{"formula": "intermetallic PdNiGa", "sg": "P4/nmm", "case": "Ag atom occupying a Pd lattice site (Ag_Pd), sublattice concentration 1/8", "xc": "r2SCAN", "length of lattice vector a [Å]": 3.540, "c-axis length [Å]": 6.453, "⟨d_NN⟩ (dopant site, 13-fold coordination) [Å]": 2.859, "lattice volume change on a per-atom basis [%]": 0.864}
{"formula": "α-NbPd₃", "case": "Zr atom occupying a Pd lattice site (Zr_Pd) (site 1 of 2), sublattice concentration 1/27", "xc": "r2SCAN", "length of lattice vector a [Å]": 3.924, "c-axis length [Å]": 8.040, "⟨d_NN⟩ (dopant site, 12-fold coordination) [Å]": 2.840, "lattice volume change on a per-atom basis [%]": 1.357}
{"formula": "Sr₂ZnGa₄Ge₃ (strontium zinc gallium germanide)", "sg": "P4̄m2", "xc": "r2SCAN", "length of lattice vector a [Å]": 4.614, "c-axis length [Å]": 10.07}
{"formula": "intermetallic TiCo", "sg": "Pm3̄m", "case": "Pd atom occupying a Co lattice site (Pd_Co), sublattice concentration 1/16", "xc": "PBEsol", "length of lattice vector a [Å]": 2.953, "⟨d_NN⟩ (dopant site, 8-fold coordination) [Å]": 2.624, "lattice volume change on a per-atom basis [%]": 1.337}